Simulation summary

Calculations on the vapor-phase conversion of NbF<sub>5</sub> and GeH<sub>4</sub> into NbHF<sub>4</sub> and GeH<sub>3</sub>F by exchange of ligands with transition-state theory with Eckart tunneling on CCSD(T)//ωB97X-D3(BJ) (remark: not checked against measurements; its basis overbinds saddles with such heavy atoms, so the barrier is probably too low) yield a log10(k<sub>∞</sub>/cm³ molecule⁻¹ s⁻¹) at 100 °C of -27.5, a log10(k<sub>∞</sub>/cm³ molecule⁻¹ s⁻¹) at 200 °C of -24.4, a log10(k<sub>∞</sub>/cm³ molecule⁻¹ s⁻¹) at 300 °C of -22.3 and a log10(k<sub>∞</sub>/cm³ molecule⁻¹ s⁻¹) at 400 °C of -20.9.